Computed values

* ordered BaGaAlSe1.5S2.5 (P1): DFT-PBEsol directional harmonic mean hole mass ⟨1/m_h*⟩⁻¹ 0.669 m_e, arithmetic mean of the Voigt and Reuss shear moduli 17.86 GPa, E_Hill 45.35 GPa, highest zone-center phonon frequency of the computed cell 458.0 cm^-1, E_mix (ref. BaGaAlS4 and BaGaAlSe4, both P4/nbm) 5.263 meV atom⁻¹, Poisson's ratio (Hill) 0.270
* Ti4MoCu3 (P4mm): hybrid DFT (HSE06) average volume per atom 14.7 Å3/atom
* Cu2AgSn2 (P-3m1): optB88-vdW (remark: doubtful) near-Fermi-level density of states (DOS, window half-width ≈ 0.2 eV) 0.375 states/eV per atom
* Zr4Rh4Bi3Sb (P-43m): DFT-PBEsol ΔE_f -0.81 eV atom⁻¹
* AlSiSe (R-3m): OFR2 (remark: doubtful: it includes the strain energy of another functional's geometry) ΔE_f -0.53 eV atom⁻¹
* Ca2Mn4PbGe3 (Amm2): DFT (r2SCAN) (remark: doubtful) arithmetic mean of the Voigt and Reuss shear moduli 32.84 GPa, E_Hill 83.11 GPa, Poisson's ratio (Hill) 0.265, longitudinal wave velocity of the polycrystalline aggregate 4.229 km s⁻¹, S-wave velocity of the polycrystalline material 2.390 km s⁻¹, elastic Debye temperature θ_D 287.1 K
* Mg3Zn2HgS6 (P3m1): B3PW91 average volume per atom 22.4 Å3/atom
* ZnHgS2 (Pmn21), +0.75% biaxial strain in the (001) plane: hybrid DFT (HSE06) (remark: without LO-TO splitting) ω_max(Γ) 324 cm^-1